Computed values

* BaSrAl2Ga2O8 [#147], (0001)-plane biaxial strain: +0.5%: DFT (r2SCAN) volume 14.1 Å³/atom
* WMo [P21/m]: r2SCAN+SOC volume 15.8 Å³/atom
* CaGe [#63], (001)-plane biaxial strain: +1.5%: DFT-PBEsol volume 24.5 Å³/atom
* TiHfCAs [#186]: DFT-PBEsol volume 14.2 Å³/atom